Computed values

When the product complex of the gas-phase protolysis CoCp(CO)2 + HCl → CoCl(CO)2 + CpH (multiplicity = 1) is calculated with PW6B95-D3(BJ)//ωB97X-D3(BJ) (remark: not checked against measurements), the ΔH(298 K) relative to separated reactants is 23.0 kJ mol⁻¹.